Compound	Symmetry	System	Theory	Remark	Energy of substitution [eV]
orthorhombic MgAl3	Cmmm	substitutional gallium on the magnesium site, on 1 of 8 sublattice sites	PET-OMAD-S (machine-learned potential)	-	-0.04
trigonal Mg3Sb2	-	substitutional gallium on the magnesium site (7-fold site), on 1 of 27 sublattice sites	PBEsol	doubtful	0.83
tetragonal Fe4AsP	P4mm	substitutional tin on the arsenic site, on 1 of 4 sublattice sites	MACE-MPA-0 (machine-learned potential)	not the ground state	1.25
trigonal SnSi3C2Ge2	P3m1	substitutional gallium on the tin site, on 1 of 4 sublattice sites	PBE+D3	doubtful: it includes the strain energy of another functional's geometry	-1.03